Simulation summary

| crystal | space group | theory | remark | net spin moment [Bohr magnetons per atom] |
|---|---|---|---|---|
| Na2IrB | P-3m1 | r2SCAN meta-GGA | - | 0.00 |
| monoclinic lutetium indium iodide LuInI₄ | P2/c, monoclinic | r2SCAN meta-GGA | - | 0.00 |
| cubic calcium magnesium oxide Ca₂₆MgO₂₇ | Fm3̄m, cubic | r²SCAN+rVV10 | - | 0.00 |
| Ca2NdNi4 | R-3m | r2SCAN meta-GGA | 4f moments left out; the magnetic order is undecided | 0.00 |
| hexagonal Y₃CuAg₂In₃ intermetallic | P6̄2m, hexagonal | DFT (PBEsol) | - | 0.00 |
| LaRuB2 | Pnma | DFT (PBE) | - | 0.00 |
| LaBiO2Se | I4mm | r²SCAN+D4 | - | 0.00 |
| Ba2Cu7Se6 | Amm2 | r2SCAN meta-GGA | - | 0.00 |
| R-Nb2O5 | C2/m | r2SCAN meta-GGA | - | 0.00 |
| SrBeSi | P63/mmc | DFT (PBE) | - | 0.00 |
| tetragonal protactinium platinum germanide PaPt₃Ge | P4mm, tetragonal | r2SCAN meta-GGA | the magnetic order is undecided | 0.05 |
| MgInAlO4 | C2/m | r²SCAN+rVV10 | - | 0.00 |